Within DD-r2SCAN, carbon at an interstitial site in monoclinic hafnium(IV) oxide (net spin 1 μB at charge +3 and 0 μB at charge +2, in a metastable form at charge +2) (remark: one charge is never the lowest (negative U); such values missed their lab check) is found to have an emission linewidth at 0 K for electron capture by the +3 charge state of 0.62 eV.